| Compound | Space group | Method | AFQMC correction to the cohesive energy [eV/atom] |
|---|---|---|---|
| Cu2BeGeS4 | I-42m | AFQMC on cohesion (against r2SCAN) | 0.01 |
| AgI | F-43m | AFQMC on cohesion (against r2SCAN) | 0.12 |